Calculated properties

Task: estimate the DFT (PBEsol) result for C_i in an a-HfO2 stack with TiN(001) electrodes on both sides (in the electrode's outer plane at interface 1, 8.6×10¹³ per cm²) (remark: one site in one model; not checked against measurements).
Answer: formation energy at the electrode's Fermi level (against graphite) 1.75 eV

Task: estimate the r2SCAN meta-GGA result for yttrium on the hafnium site in an amorphous HfO2/amorphous SiO2 stack between TiN(001) electrodes with 1.7 excess oxygen atoms per nm² (2.6 Å from the electrode's outer plane at interface 1 (with the amorphous HfO2), at a site bonded to 1 N + 6 O, 8.6×10¹³ per cm²) (remark: one site in one model; includes a wider rearrangement of the stack; not checked against measurements).
Answer: formation energy (EF = electrode Fermi level, μ_Y and μ_Hf from hcp Y and hcp Hf) -0.38 eV

Q: What does r2SCAN meta-GGA give for Ge_Al in the Mo(110)/a-Al2O3/Mo(110) stack with 6.2 excess O per nm² (2.4 Å from the electrode's outer plane at interface 1, at a site bonded to 5 O, 8.9×10¹³ per cm²) (remark: one site in one model; includes a wider rearrangement of the stack; not checked against measurements)?
A: The formation energy at the electrode's Fermi level (against Ge and fcc Al) is 3.82 eV.